crystal	space group	case	functional	remark	Fermi-contact hyperfine coupling a for silicon-29 [MHz]	²⁹Si anisotropic hyperfine parameter b (with A∥ = a + 2b) [MHz]
silicon-I	-	substitutional tantalum (Ta_Si), charge 0, spin 1/2, about D2d symmetry, nucleus: Si with 4 Si at 2.35 to 2.36 Å, 3.88 Å from the atom with the most spin, mean of 4 alike	PBEsol on HSE06 geometries	the isotropic part lacks core polarization	-0.49	0.21
4H-SiC	P63mc	As on Si's site next to a vacancy of Si, 4H polytype, charge -1, spin 1, on the quasi-cubic site of Si and the quasi-cubic site of Si, about C1 symmetry, nucleus: Si with 4 C at 1.84 to 1.90 Å, 1.84 Å from the atom with the most spin	PBEsol on HSE06 geometries	the isotropic part lacks core polarization	10.4	-0.60
alpha-quartz SiO2	P3221	Nb on Si's site, charge -1, spin 1, about C2 symmetry, nucleus: Si with 4 O at 1.58 to 1.63 Å, 3.17 Å from the atom with the most spin, mean of 2 alike	PBEsol on HSE06 geometries	the isotropic part lacks core polarization	-7.44	-0.84
β-silicon nitride	P6₃/m	nitrogen interstitial (Nᵢ), charge 0, spin 1/2, about Cs symmetry, nucleus: Si with 5 N at 1.74 to 1.83 Å, 1.83 Å from the atom with the most spin	hybrid DFT (HSE06)	the isotropic part lacks core polarization	10.6	0.83
sinoite (disilicon dinitride oxide)	-	nitrogen-vacancy pair (N_O–Vac_O), charge +2, spin 1/2, about Cs symmetry, nucleus: Si with 1 O at 1.61 Å and 3 N at 1.70 to 1.75 Å, 4.18 Å from the atom with the most spin, mean of 2 alike	DD-PBE0 on HSE06 geometries	the isotropic part lacks core polarization	-3.42	-0.60
zinc-blende SiGe	F-43m	vacancy of Ge, an ordered alloy, charge -1, spin 1/2, about Cs symmetry, nucleus: Si with 3 Ge at 2.42 to 2.46 Å, with the most spin	DD-PBE0 on HSE06 geometries	a lower, rearranged state exists; the state is in doubt; the ground state is unsure; the isotropic part lacks core polarization	-340	-22.5